Computed values

Crystal & System & Functional & Remark & Al 2p3/2 core-level binding energy (CLBE, from the surface's pre-adsorption vacuum level, aligned to one measured peak) [eV] \\
\hline
hydroxylated anatase TiO2(001), with 4.7 terminal OH per nm² & Al atom (in C4H10AlO; bonded to O and C, and to 2 O of the surface) of the adsorbed product of the step O-H* + AlMe2(OiPr) → O-AlMe(OiPr)* + CH4, coverage 0.78 per nm² & PBEsol ΔSCF on r²SCAN+rVV10 geometries & its lab check passed, but had no case like this; the real surface's full reconstruction is left out; its calibration, in a metal, may not carry over; the product may have lower forms & 78.62 \\